Computed values

| Crystal | Symmetry | Functional | Remark | Specific surface energy [J m-2] |
|---|---|---|---|---|
| In1 Ti2 Zn1(1 0 0) surface | P4/mmm | r²SCAN | - | 1.57 |
| yttrium calcium oxyborate(0 0 1) surface | Cm | r²SCAN | - | 1.08 |
| Ni4 O9 V2(10-13) surface | P-3c1 | r²SCAN+U | may be polar | 1.24 |
| Cu4 Dy1 Zn2(3 1 2) surface | I4/mmm | r²SCAN | - | 1.53 |
| rubidium disulfide(10-11) surface | P-62m | r²SCAN+rVV10 | - | 0.32 |
| O15 Ra3 Ta4 Ti1(1 0 0) surface | Pc | r²SCAN | - | 0.90 |
| Ag1 Al1 Cd2 S4(1 1 -1) surface | Cm | r²SCAN | - | 0.37 |
| Cu1 N1 O1 Si1(0 0 1) surface | Pmc2_1 | r²SCAN | may be polar | 1.87 |
| Mo1 O6 Rb1 Sb1(1 1 2) surface | Ima2 | r²SCAN | - | 0.85 |
| Bi2 Sc3 Te1(1 3 1) surface | C2/m | r²SCAN+rVV10 | - | 0.59 |
| Be1 Sb2 Si1(1 0 3) surface | I-42d | r²SCAN | may be polar | 0.92 |
| Mo1 N2 Ti1(10-10) surface | P6_3/mmc | r²SCAN | - | 2.10 |
| Al2 Ge1 N4 Zn1(1 2 0) surface | Pmn2_1 | r²SCAN | - | 2.12 |
| As1 Na1 Te2(10-14) surface | R-3m | r²SCAN+rVV10 | - | 0.30 |
| Gd3 In1 N1(1 0 0) surface | Pm-3m | r²SCAN | - | 1.13 |
| Ca1 O11 Ta4(11-20) surface | P6_322 | r²SCAN+rVV10 | - | 1.22 |